Computed values

Ga$_{5}$As$_{3}$Sb$_{2}$ (Imm2)
functional: PBEsol
calculated bandgap energy: 0.00 eV
experiment: GaAs0.6Sb0.4 (alloy, F-43m): band gap = 0.95 eV (298 K, E0 transition; flash-evaporated films and bulk samples, optical measurement)

ScAgSe$_{2}$ (P$\bar{3}$m1)
functional: PBE0
calculated bandgap energy: 2.18 eV

Sn$_{7}$Si (R3m), (11$\bar{2}$0) biaxial strain, ε = -0.75%
functional: r2SCAN
calculated bandgap energy: 0.00 eV

Ga5N2As3 (R3m), at 12 GPa
functional: r2SCAN
calculated bandgap energy: 0.00 eV

Sc$_{2}$In$_{2}$AlN$_{5}$ (R$\bar{3}$m), at a pressure of 4.5 GPa
functional: HSE06
calculated bandgap energy: 2.58 eV

PbCl$_{4}$ (I$\bar{4}$2m)
functional: HLE16
calculated bandgap energy: 2.36 eV

MoO3 (P4/ncc)
functional: HSE06
calculated bandgap energy: 1.37 eV
experiment: MoO3 (Pnma): optical gap = 3.05 eV

Co2AuCu (P4/mmm)
functional: PBEsol
calculated bandgap energy: 0.00 eV

TaNbRh$_{4}$Al$_{6}$ (I4/mmm)
functional: HISS
calculated bandgap energy: 0.00 eV

VRu2Si (Fm-3m)
functional: PBEsol+DMFT
remark: not the ground state
calculated bandgap energy: 0.00 eV

LaYO$_{3}$ (P$\bar{6}$m2)
functional: HSE06
calculated bandgap energy: 3.17 eV

Ca$_{3}$CoO$_{6}$ (C2/m)
functional: r2SCAN+rVV10
calculated bandgap energy: 0.00 eV

MgSe (Cmc2$_{1}$)
functional: revM11
calculated bandgap energy: 8.32 eV
experiment: MgSe (zinc blende, F-43m): band gap = 4.05 eV (300 K)

BaAg$_{2}$GeSSe$_{3}$ (P1), uniaxial [100] strain of -1%
functional: GW (G₀W₀@r2SCAN)
calculated bandgap energy: 1.28 eV

TiMo$_{4}$ (R$\bar{3}$m), lattice fixed to that of CrMo$_{4}$
functional: HSE06
calculated bandgap energy: 0.00 eV

Sn2GeSe2S (Cm)
functional: HSE03
calculated bandgap energy: 0.32 eV